We ran PBE on a neutral silicon vacancy (V_Si) (next to 4 Si) in GeSi5 (space group Imm2) (30-atom cell, Si-rich) (remark: doubtful: it includes the strain energy of another functional's geometry) and found that its formation energy is 3.49 eV.

When a neutral oxygen vacancy (V_O) (site 1 of 2) in O2Si (space group P6322) (36-atom cell, Si-rich) is calculated with PET-OMat-S (machine-learned potential), the formation energy is 0.86 eV.

When a neutral aluminum vacancy (V_Al) (next to 2 As and 2 Sb) in Al3AsSb2 (space group Imm2) (30-atom cell, from the pure elements) is calculated with PBE (remark: doubtful: it includes the strain energy of another functional's geometry), the formation energy is 2.65 eV.

We ran optB86b-vdW on neutral tungsten on the molybdenum site (W_Mo) in ordered W0.5Mo0.5S2 (space group P-6m2) (24-atom cell, from the pure elements) (remark: doubtful: it includes the strain energy of another functional's geometry) and found that its formation energy is 0.22 eV.

We ran r2SCAN on a neutral tin vacancy (V_Sn) in ordered SnSe0.5Te0.5 (space group R-3m) (28-atom cell, from the pure elements) (remark: doubtful: it includes the strain energy of another functional's geometry) and found that its formation energy is -0.18 eV.

When neutral aluminum on the phosphorus site (Al_P) (site 1 of 4) in AlAsIn4P4 (space group Cm) (30-atom cell, from the pure elements) is calculated with PBEsol (remark: doubtful), the formation energy is 3.10 eV.

We ran PBEsol+D3(BJ) on a neutral cadmium vacancy (V_Cd) in CdNaP (space group P63mc) (24-atom cell, from the pure elements) (remark: doubtful: it includes the strain energy of another functional's geometry) and found that its formation energy is 2.36 eV.

When neutral iron on the zirconium site (Fe_Zr) in FeZr2 (space group I4/mcm) (24-atom cell, Fe-rich) is calculated with r2SCAN+rVV10 (remark: doubtful: it includes the strain energy of another functional's geometry), the formation energy is 0.71 eV.

We ran PBE on a neutral oxygen vacancy (V_O) (next to 2 Cr and 1 Ta) in CrO4Ta (space group Cmmm) (24-atom cell, from the pure elements) (remark: doubtful: it includes the strain energy of another functional's geometry) and found that its formation energy is 5.01 eV.

When a neutral lithium interstitial (Li_i) in ordered AlTe0.5Se0.5 (space group R3m) (28-atom cell, from the pure elements) is calculated with optB86b-vdW (remark: doubtful: it includes the strain energy of another functional's geometry), the formation energy is -0.21 eV.

We ran PBEsol on a neutral Al vacancy (next to 3 As and 1 P) in Al2AsP (space group P3m1) (36-atom cell, from the pure elements) (remark: doubtful: it includes the strain energy of another functional's geometry) and found that its formation energy is 4.13 eV.

When a neutral nitrogen vacancy (V_N) (next to 1 In, 4 Sc and 1 Y) in InN3ScY (space group I4mm) (30-atom cell, from the pure elements) is calculated with r2SCAN, the formation energy is 3.01 eV.

We ran r2SCAN on a neutral aluminum vacancy (V_Al) (site 2 of 2) in Al2GaSb3 (space group P3m1) (24-atom cell, from the pure elements) (remark: doubtful) and found that its formation energy is 2.64 eV.

When a neutral oxygen vacancy (V_O) (site 2 of 4) in GeHfO8Sn2 (space group Imm2) (36-atom cell, from the pure elements) is calculated with PBE, the formation energy is 4.03 eV.

When a neutral tantalum interstitial (Ta_i) in CNbTa (space group P3m1) (27-atom cell, from the pure elements) is calculated with PET-OMAD-S (machine-learned potential), the formation energy is 7.08 eV.

We ran PBE on a neutral nitrogen vacancy (V_N) (site 3 of 4) in ordered In0.75Al0.25N (space group Pm) (32-atom cell, from the pure elements) and found that its formation energy is 1.92 eV.

When a neutral oxygen vacancy (V_O) in sinoite (N2OSi2) (40-atom cell, from the pure elements) is calculated with r2SCAN, the formation energy is 5.91 eV.

We ran r2SCAN on a neutral tellurium vacancy (V_Te) in PbSSnTe (space group R3m) (28-atom cell, from the pure elements) and found that its formation energy is 2.06 eV.

When a neutral tin vacancy (V_Sn) in Ba3O9Sn2Zr (space group P4/mmm) (30-atom cell, from the pure elements) is calculated with PBE (remark: doubtful: it includes the strain energy of another functional's geometry), the formation energy is 9.60 eV.

When a neutral nitrogen vacancy (V_N) (site 2 of 4) in GeIn6N8Zn (space group P3m1) (32-atom cell, from the pure elements) is calculated with SevenNet-0 (machine-learned potential), the formation energy is 1.49 eV.

We ran PET-OMat-S (machine-learned potential) on a neutral In vacancy in In2PN (space group P-4m2) (32-atom cell, from the pure elements) and found that its formation energy is 3.35 eV.

When a neutral arsenic vacancy (V_As) (site 5 of 5) in ordered Ga0.8Al0.2As (space group Cm) (30-atom cell, from the pure elements) is calculated with PBE, the formation energy is 3.33 eV.

We ran PBEsol on a neutral silicon vacancy (V_Si) (next to 6 Hf and 2 Si) in C49 HfSi2 (space group Cmcm) (30-atom cell, Hf-rich) and found that its formation energy is 0.06 eV.

When a neutral zirconium vacancy (V_Zr) in a sheet of Hf2S6Zr (36-atom cell, from the pure elements) is calculated with PBE (remark: doubtful: it includes the strain energy of another functional's geometry), the formation energy is 7.12 eV.

We ran PBE on a neutral chromium vacancy (V_Cr) in CrMo3N4 (space group P-6m2) (32-atom cell, from the pure elements) (remark: doubtful: it includes the strain energy of another functional's geometry) and found that its formation energy is 1.27 eV.

When neutral iron on the lithium site (Fe_Li) (site 1 of 2) in FeLi2NiO4 (space group I-4m2) (32-atom cell, from the pure elements) is calculated with LDA, the formation energy is 2.51 eV.

We ran r2SCAN on a neutral carbon interstitial (C_i) in Al2Cu (space group C2/m) (36-atom cell, Al-rich) (remark: doubtful: it includes the strain energy of another functional's geometry) and found that its formation energy is 1.17 eV.

We ran PET-MAD-S 1.6 (machine-learned potential) on a neutral phosphorus interstitial (P_i) in PW (space group P-6m2) (36-atom cell, P-rich) and found that its formation energy is 5.42 eV.

We ran PBE on a neutral beryllium vacancy (V_Be) in tetragonal BeO4S (30-atom cell, from the pure elements) and found that its formation energy is 9.06 eV.

When a neutral S vacancy (next to 3 Cd and 1 Hg) in CdHgZnS3 (space group P3m1) (under +2% of biaxial strain in the (0001) plane (on the ordered crystal's own axes), 24-atom cell, from the pure elements) is calculated with r2SCAN (remark: doubtful: it includes the strain energy of another functional's geometry), the formation energy is 2.33 eV.

When a neutral Tl vacancy in CsCl-type CaTl (space group Pm-3m) (32-atom cell, Tl-rich) is calculated with MACE-MPA-0 (machine-learned potential), the formation energy is 1.11 eV.

We ran PET-MAD-S 1.6 (machine-learned potential) on neutral arsenic on the indium site (As_In) (next to 4 N) in AsIn3N2 (space group P63mc) (36-atom cell, from the pure elements) and found that its formation energy is 2.49 eV.